| Compound | Symmetry | Case | Method | Remark | Result |
|---|---|---|---|---|---|
| missing O atom at the (110) 180° domain wall of ferroelectric orthorhombic HfO2 (space group Pca2₁) | - | with the tetragonal pattern reversed and the polar layers in register, charge 0, defect at (0.25, 0.75, 0.25) of the non-polar parent's cell, 3-fold O site, one defect per 73 Å² of wall | LDA on r²SCAN+rVV10 geometries | not checked against measurements | binding energy to the wall (positive if they attract) 0.306 eV; size of its energy difference between the two domains 0.001 eV |
| B–Ni pair (neutral atoms, isolated) | - | lowest electronic state found, positive when Ni carries the partial positive charge | scalar-relativistic r²SCAN | - | dipole moment (1.4 Å apart) 1.03 D |
| diamond cubic Si | Fd-3m, no. 227 | C(i)–C(Si) pair, charge 0, D2d symmetry, local vibrational mode: the 3rd highest of 3 | DFT-r2SCAN | the ground state's spin is unsure | angle of the motion from a ⟨100⟩ direction (for one of the defect's two C) 1 degrees |
| underdense amorphous InGaZnO4 of density 5.53 g/cm³ | - | In atom (bonded to 4 O at 2.01 to 2.14 Å), quenched sample no. 7, free of defects | r²SCAN with semicore states | such values missed their lab check, which had only other elements; a learned potential made the glass | quadrupole coupling C_Q of ¹¹⁵In 347 MHz |
| gaseous TiF3(OMe2) | - | name: (dimethyl ether)trifluorotitanium | ωB97M-V//ωB97X-D3(BJ) | not checked against measurements | adiabatic ionization energy 7.09 eV |
| cubic C | Fd-3m, no. 227 | point defect Al(C), spin magnetic moments of 2 and 1 μB in charge states +1 and 0, respectively | HISS | this method missed its lab check | transition level above valence band (+1/0) 0.15 eV; transition level below conduction band (+1/0) 5.86 eV |
| CHCHCHCHCC* dissociation to CCHCHCHCC* and H* on the Mo/N termination of β-Mo2N(001) | - | - | optB88-vdW//rev-vdW-DF2 | not checked against measurements | reaction energy (each species adsorbed separately) -0.16 eV |
| Al(CH3)3···SiF(OH)(OSiH3)2 reactant complex leading to Al(OSiF(OSiH3)2)(CH3)2 and CH4 in the gas phase | - | singlet; second reactant: a molecular model of a silanol beside a fluoride; surface modeled: silica | ωB97M-V//ωB97X-D3(BJ) | not checked against measurements | enthalpy at 298 K relative to the separated reactants -70.3 kJ/mol |
| ZrCl4 adsorbed on the bare (111) facet of Al | - | intact molecule, surface coverage 0.91 nm^-2 | rev-vdW-DF2 | - | shortest bond from adsorbate Zr to surface Al 2.87 Å |
| reaction Al(N(CH3)2)3Cl* → Al(N(CH3)2)2Cl* + N(CH3)2* on Al-terminated γ-TiAl(110) | - | - | optB88-vdW//rev-vdW-DF2 | this method puts whole depositions too far uphill | reaction energy (each species adsorbed separately) -0.46 eV |
| reaction Ti(N(CH3)2)2(NH2)* + H* → Ti(N(CH3)2)(NH2)* + HN(CH3)2* on N/Ti-terminated TiN(100) | - | - | harmonic transition-state theory on RPBE//rev-vdW-DF2 | the saddle is only one stage's, and another may be higher; DFT didn't follow the whole path | log10 of the forward rate constant in s⁻¹ (200 °C, per site at unit coverages) 1.1; log10 of the forward rate constant in s⁻¹ (300 °C, per site at unit coverages) 3.2; log10 of the forward rate constant in s⁻¹ (400 °C, per site at unit coverages) 4.6; log10 of the backward rate constant in s⁻¹ (300 °C, per site at unit coverages) 5.0 |
| gas-phase ion-pair formation e⁻ + InMe(hfac) → InMe⁺ + hfac⁻ + e⁻ | - | hfac: hexafluoroacetylacetonato | r²SCAN-D4//ωB97X-D3(BJ) | not checked against measurements | thermochemical threshold energy at 0 K 6.14 eV |
| Pt on Rh(100) in pseudomorphic registry | - | - | rev-vdW-DF2 | the same calculation in r2SCAN+rVV10 missed its lab check on wetting | energy per atom to add monolayer 1 from the unstrained bulk metal (negative if it wets) -0.37 eV; energy per atom to add monolayer 2 from the unstrained bulk metal 0.06 eV; energy per atom to add monolayer 3 from the unstrained bulk metal 0.07 eV; change in surface energy from the first monolayer, against the bulk metal -0.81 J/m²; energy per atom to bury the first monolayer under the substrate's top layer 0.40 eV |
| gaseous InH | - | name: indium monohydride | B2GP-PLYP-D3(BJ)//ωB97X-D3(BJ) | not checked against measurements | vertical ionization energy 7.96 eV; adiabatic ionization energy 7.95 eV; vertical electron affinity 0.23 eV; adiabatic electron affinity 0.24 eV; anion vertical detachment energy 0.24 eV |
| zinc-blende InP | - | point defect W(i) | DD-RSH-CAM | a lower state may be missing; a charge may not be stable; a further charge may be stable; this method missed its lab check | highest stable charge 4 e |
| gaseous GeCl2(thf) | - | name: dichloro(tetrahydrofuran)germanium | PBE0-D3(BJ)//ωB97X-D3(BJ) | not checked against measurements | vertical ionization energy 9.03 eV; adiabatic ionization energy 8.32 eV; adiabatic electron affinity (the anion is in loosely held pieces) 1.05 eV; anion vertical detachment energy (the anion is in loosely held pieces) 1.93 eV |
| the reaction Ru(CH2CHCH2)(CH2CCH2)* → Ru(CH2CHCH2)* + CH2CCH2* on Ru(0001) | - | - | RPBE//rev-vdW-DF2 | the top lies below the separated reactants or products | activation barrier from the adsorbed reactant -0.04 eV |
| amorphous Si3N4 with 4.3 NH2 and 4.3 NH per nm² | - | reaction Ru(dmbd)(CO)3 → RuC9H10O3(NH2)* (in which the surface's Si-N bond parts, with what it took from the surface in brackets; Ru(dmbd)(CO)3 = tricarbonyl(2,3-dimethylbutadiene)ruthenium) at a full inhibitor layer of acetylacetone (enol) (bound by Hacac + NH2* → C5H7O2* + NH3; 3.4 per nm²), 1.16 nm² cell, gas at 10 Pa | transition-state theory on r²SCAN+rVV10 | not checked against measurements; from a constrained structure, not a true saddle; its edge-sharing tetrahedra may be unusually reactive; one patch of a glass that a learned potential made; other bonds change too; the final products' energy is unknown; the slab has a lower form; with estimated vibrations | log10 of the net rate per site in s⁻¹, ignoring competing reactions (150 °C) -44.2; log10 of the net rate per site in s⁻¹, ignoring competing reactions (250 °C) -36.4; log10 of the net rate per site in s⁻¹, ignoring competing reactions (350 °C) -31.1 |
| gaseous AlCl3(NHMe2) | - | - | PBE0-D3(BJ) | - | dipole moment 6.52 D; HOMO energy -8.46 eV; calculated HOMO-LUMO gap 7.74 eV; zero-point energy 266.7 kJ/mol; standard entropy at 298 K 419 J/(mol K); harmonic wavenumber of the strongest infrared band 562 cm-1 |
| gas-phase adduct of AlF3 with HCOOH preceding protonolysis to Al(HCOO)F2 and HF | - | multiplicity = 1 | ωB97X-D3(BJ) | - | H-F distance (bond that the reaction forms) 1.55 Å; H-F Mayer bond order (bond that the reaction forms) 0.14 |
| amorphous In-Ga oxide (In:Ga = 1:5) | - | O atom (bonded to 1 In and 2 Ga; to 2 In and 1 Ga without the defect; 3.92 Å from the defect) at an O vacancy holding one H (charge -1; as H on metal; the missing O was bonded to 3 Ga; nearest metals Ga at 2.1 Å, Ga at 2.2 Å, Ga at 2.3 Å, Ga at 3.1 Å and Ga at 3.7 Å) | DFT-r2SCAN | not checked against measurements; a learned potential made the glass; metals trap two of the electrons, and in HSE06 such forms are almost never as stable as charge +1; includes a lasting rearrangement of the glass; without the cell's charged background, about 0.2 eV higher per unit of positive charge; with the core hole its sign may differ | initial-state O 1s binding-energy shift (relative to its element's mean in the defect-free film) -0.42 eV; initial-state O 1s binding-energy shift (relative to the same atom without the defect) 0.28 eV |
| zircon (ZrSiO4) | - | copper interstitial migration, path: the lowest for long-range travel along one line, charge +1 | DFT-PBEsol | not checked against measurements | migration barrier 0.04 eV; migration volume (positive if pressure raises the barrier) 0.4 Å³; slope of the migration barrier with tensile biaxial strain in the (001) plane -12 meV/%; slope of the migration barrier with tensile strain under uniaxial stress along [100] (minimum over orientations) -8 meV/%; slope of the migration barrier with tensile strain under uniaxial stress along [100] (maximum over orientations) -3 meV/% |
| Ir(111) + 15.7 F/nm² (adsorbed on the bare surface) | - | cell area 0.76 nm² | r²SCAN+rVV10 | from a provisional projection | mean F-Ir ICOHP (added F bonded to 1 Ir) -4.56 eV; mean F-Ir bond order ICOBI (added F bonded to 1 Ir) 0.51 |
| short-circuited Pt(001)/PbTiO3(001)/Pt(001) capacitor with a tetragonal P4mm film | - | 17 cation planes thick, ending in TiO2, fcc Pt strained to fit the film, abrupt single-domain model, with Zr in place of all the outermost cations at its top interface, at the top electrode | LDA on r²SCAN+rVV10 geometries | the same calculation in r2SCAN+rVV10 missed its lab check; a band edge is near the Fermi level in r2SCAN+rVV10, so carriers may spill into the film; includes any change in the interface's bonding | change in the electron barrier on polarization switching (pointing away from the electrode minus toward it) -1.13 eV |
| α-Al2O3 | R-3c | interstitial P | r²SCAN with HSE06 band edges | a lower state may be missing | highest stable charge 5 e; lowest stable charge -3 e |
| cleavage of hydrogen from surface-bound CH2C, with CHC and H both staying adsorbed, on Al3Ta(110) terminated by aluminum | - | - | optB88-vdW//rev-vdW-DF2 | not checked against measurements | reaction energy (each species adsorbed separately) 0.80 eV |
| model native oxide of W: a-WO3, 4.1 OH nm⁻² | - | full inhibitor layer of trimethoxy(propyl)silane (bound by Si(nPr)(OMe)3 + H* → SiC5H13O2* + CH4O), 1.46 nm² periodic slab, molecular surface concentration 2.0 nm⁻² | ωB97M-V//r²SCAN+rVV10 | r2SCAN+rVV10 missed its lab check on layers' densities and losses; one patch of a glass that a learned potential made | mean reaction energy per molecule -0.84 eV; reaction energy of putting back the most weakly held molecule -0.82 eV |
| hydroxylated rutile SnO2(110), with 4.7 terminal OH and 4.7 bridging OH per nm², after replacing 2.3 OH per nm² by F | - | cell area 1.29 nm² | r²SCAN+rVV10 | from a provisional projection; sensitive to the slab's thickness | mean ICOHP of the intact back bonds to O before the modification (surface Sn bonded to 1 F of the added atoms) -4.54 eV; mean ICOHP of the intact back bonds to O after the modification (surface Sn bonded to 1 F of the added atoms) -4.58 eV |
| V_O filled by one H in amorphous In-Zn-O, In:Zn = 1:5 | - | - | DFT-r2SCAN | a learned potential made the glass; not checked against measurements; the RPA puts such levels lower in energy; leaves out sites that trap nothing; some of its traps are shallow in r2SCAN, and may ionise in a larger cell | standard deviation over sites of the transition level (+1/-1) 0.30 eV; standard deviation over sites of the transition level (+1/-1, after any downhill hop at each charge) 0.30 eV |
| Ni3C | R-3c | r2SCAN structure | DFT-HSE06 | - | mean Fermi velocity 4.29 ×10⁵ m/s |
| cubic In2O3 | - | point defect Hf(In), Wyckoff position 24d, 6 O neighbors, mean distance 2.19 Å, chemical potentials referenced to the elemental phases (Δμi = 0) | DFT-HSE06 | a hybrid suits this metal reservoir poorly; not checked against measurements | formation energy with Fermi level in mid gap -6.93 eV; most stable charge with Fermi level in mid gap 1 e; formation energy with Fermi level at valence band top (charge +1) -8.23 eV |
| polar orthorhombic (Pca21) HfO2 with uncompensated vacancies on 3.12% of the O sites | - | (111) film at +2% biaxial strain, Hf32O62 cell, single domain, axis 1 the long one and 3 along the polarization as counted from fluorite | r²SCAN+rVV10 | not checked against measurements | piezoelectric constant d33,f of a clamped film (along its normal) -0.86 pm/V |